Simulation summary

Calculations on HfTaSe [P4/nmm] with HSE06+D3(BJ) yield a mean density of states in a window of roughly ±0.2 eV centred on EF of 0.475 states/eV per atom.

Calculations on a neutral Ca monovacancy (VCa) in CaYZn4 [Immm] (24-atom cell, from the pure elements) with r2SCAN yield a ΔEf of 2.7 eV.

Calculations on SrPbCuO2F2 [Cmcm] with v2-sregTM yield a mean density of states in a window of roughly ±0.4 eV centred on EF of 0.194 states/eV per atom.

Calculations on neutral interstitial F (F_i) in ordered ZnS0.2Se0.6Te0.2 [Cm] (30-atom cell, from the pure elements) with SCAN+rVV10 (remark: doubtful: it includes the strain energy of another functional's geometry) yield a ΔEf of -2.3 eV.

With HSE06, we obtain for CuInSiO4 [Imma] a theoretical width of the largest electronic gap close to EF of 1.595 eV and a theoretical energy gap between occupied and unoccupied states of 1.595 eV.

Calculations on neutral Mg on the Al site (MgAl) in MgRh2Al [P4/mmm] (32-atom cell, from the pure elements) with PBEsol yield a ΔEf of 1.6 eV.

Calculations on the (010) surface of Y3Si [Pnma] (9.0 Å film) with LDA yield a work function of 3.1 eV.

With r2SCAN, we obtain for a Hf-on-Ti substitution (HfTi) (site 1 of 2) in BaSr2Ti3O9 [P-3m1] (1 in 6) a unit cell dimension a of 5.620 Å, a unit cell dimension c of 6.879 Å, an average bond length at the dopant site (6 nearest neighbors) of 2.050 Å and a relative change in volume per atom of 2.353 %.